Compound	Symmetry	Method	Remark	Enthalpy of formation [eV atom⁻¹]
ScAlN<sub>2</sub>	P3m1	PBE	-	-1.45
Mn<sub>3</sub>CoNi<sub>4</sub>	Cmmm	PBE	doubtful	0.00
MgZn<sub>3</sub>Te<sub>4</sub>	P3m1	SevenNet-l3i5+D3(BJ) (machine-learned potential)	-	-0.49
VMoSe<sub>5</sub>	I4mm	PBE	-	-0.06
BaSrTi<sub>2</sub>O<sub>6</sub>	Pmm2	BLYP	doubtful: it includes the strain energy of another functional's geometry	-3.34
YScGaN3	Imm2	LDA	-	-1.47
CdPbO2	P4mm	rev-vdW-DF2	-	-1.03
Zn3HgSSe2Te	Pm	rSCAN	doubtful: it includes the strain energy of another functional's geometry	-0.59
Li<sub>4</sub>InVO<sub>6</sub>	Cm	PBEsol	-	-2.10
Li<sub>6</sub>CoSb<sub>2</sub>	P-62m	PET-OMat-S (machine-learned potential)	-	-0.18
ZrCo6Ge6	P6/mmm	PBEsol	-	-0.42
GaAl2F9	P4/mmm	PBE	-	-3.20